Simulation summary

Formula, Space group, System, Theory, Remark, Electron affinity [eV]
PbTiCl6, "R3, no. 146", "two-dimensional structure, 2 layers", HSE03, "doubtful: the cells may differ in a second way, such as a distortion that only some of them made, so their differences needn't come from the stated change", 5.5
Ga2Al3P2As3, "Cm, no. 8", "(010) surface plane, 4.0 Å film", HSE06@PBE, -, 3.4
rock-salt calcium sulfide, -, "(001) surface plane, 8.5 Å film", PBEsol, -, 2.5
Ge5SiP6, -, two-dimensional structure, PW91, -, 3.9